HSE06 hybrid DFT gives a tetragonal TiMn$_{2}$Ga$_{5}$(100) slab (I4/mmm) (thickness t = 3.8 Å) a calculated band-gap energy of 0.00 eV.
HSE12 predicts that the (11-20) surface of In3AlN3P (P3m1) (7.1 Å film) (remark: doubtful: this k-mesh is coarse for a metal) has a VBM depth below vacuum of 5.53 eV.
r2SCAN meta-GGA gives the (001) surface of CuTeSe (P213) (9.4 Å film) a workfunction of 5.17 eV.
PET-OMAD-S (machine-learned potential) predicts that monoclinic Y$_{3}$PSbAs (C2/m) has a polycrystalline shear modulus in the Voigt-Reuss-Hill approximation of 45.12 GPa, a VRH Young's modulus of 112.7 GPa, a highest zone-center phonon frequency of the computed cell of 277.2 cm⁻¹, an enthalpy of mixing ΔH$_{mix}$ from the P$\bar{3}$m1 end members Y$_{3}$PSb$_{2}$ and Y$_{3}$PAs$_{2}$ of 21.56 meV/atom, a polycrystalline Poisson's ratio ν (Hill average) of 0.249 and a longitudinal wave speed c$_{L}$ in a polycrystal of 4.932 km/s.
HSE06 hybrid DFT predicts that a chlorine-for-oxygen substitution ($\mathrm{Cl_{O}}$) in rhombohedral TiVO$_{3}$ (R$\bar{3}$) (1 out of 24) has a calculated largest energy gap near the Fermi level of 1.305 eV, a calculated HOMO-LUMO gap of 1.305 eV, a M$_{tot}$ per cell of 1 μB and a max. atomic spin moment m$_{s}$ of 2.477 μB.
DFT (PBEsol) predicts that trigonal TiRhP (P31m) has a density of states within about 0.4 eV of the Fermi energy of 0.663 states/eV per atom.
HSE06 hybrid DFT gives the neutral selenium vacancy ($\mathrm{V_{Se}}$) (site 2 of 4) in monoclinic BaGe$_{3}$Se$_{4}$ (Pm) (calculated in a cell of 32 atoms) a calculated largest energy gap near the Fermi level of 0.742 eV and a calculated HOMO-LUMO gap of 0.278 eV.
DFT (PBEsol) gives Cu substituting for Co in Zr5CoPb3 (P63/mcm) (1 in 4) a density of states within about 0.4 eV of the Fermi energy of 0.868 states/eV per atom.
In the lab, Pb5S2I6 (C2/m) shows an optical gap of 2.0 eV (approximate value, reflection spectra). DFT-LDA gives Pb5S2I6 (C2/m) a calculated band-gap energy of 1.61 eV.
MS-B86bl predicts that orthorhombic W$_{2}$IrRh$_{5}$ (Amm2) has an E$_{f}$ of -0.32 eV per atom.
DFT (PBEsol) predicts that CaZnSiGeN4 (I-4) has a mass per unit volume of 4.593 g/cm³, a mean NN distance of 1.888 Å, a lattice constant a of 4.854 Å, a cell parameter along the c axis of 8.047 Å, a mean interatomic distance between silicon and its 4 nearest neighbouring atoms of 1.766 Å and a mean interatomic distance between germanium and its 4 nearest neighbouring atoms of 1.853 Å.
r2SCAN meta-GGA gives a sheet of MnAsS4 (C2/m) (1 layer) a density of states within about 0.2 eV of the Fermi energy of 0.165 states/eV per atom, a degree of spin polarisation around E$_{F}$ of 0.51 % and a max. atomic spin moment m$_{s}$ of 2.790 μB.